First-principles data

Crystal, System, Theory, Remark, Minimum eigenvalue of the total (electronic + ionic) dielectric tensor, Intermediate principal value of the static permittivity tensor, Largest principal static dielectric constant
periodic (110) heterostructure of alternating SrTiO3 and CaTiO3 perovskite layers, "3 and 1 cation planes in turn, stress-free, space group Pnc2, pseudocubic axes a ≤ b, single domain at 0 K and fixed strain", r2SCAN+rVV10 with PBEsol's Born charges and ε∞, "this method missed its lab check; a very soft mode makes the permittivity uncertain normal to the layers; the cell is polar, so this may be a frozen ferroelectric's response; omits the quantum motion that keeps real SrTiO3 non-polar", 92.6, 374, 474